Simulation summary

1. substitutional Si on an Ga site with added H near the amorphous Al2O3/amorphous InGaZnO4 interface, z = 2.1 Å into amorphous InGaZnO4, with z = 0 at interface 1: HSE (remark: one site in one model; shallow levels aren't counted) only stable charge state within the gap of amorphous InGaZnO4 2 e
2. near-interfacial V_O defect with one F atom added, a-SiO2 on a-InGaZnO4, model #2, z = 3.4 Å into amorphous InGaZnO4, with z = 0 at interface 2: r²SCAN (remark: one site in one model; shallow levels aren't counted) only stable charge state within the gap of amorphous InGaZnO4 1 e
3. defect complex of an oxygen vacancy and an added hydrogen atom near the a-HfO2/a-InGaZnO4 heterointerface, z = 1.9 Å into amorphous HfO2, with z = 0 at interface 1: HSE (remark: one site in one model; shallow levels aren't counted; the passivant doesn't stay bonded at the defect; includes a wider rearrangement of the stack) only stable charge state within the gap of amorphous InGaZnO4 3 e